Formula	Space group	Theory	Magnetic moment per atom [μ_B/atom]
Ti3Ba4O10	C2/c, no. 15	r2SCAN	0.00
ZnBiO3	R3, no. 146	r2SCAN	0.00
MgGa2GeO6	R3	r2SCAN	0.00
Pt6La4O19	I23, no. 197	r2SCAN	0.07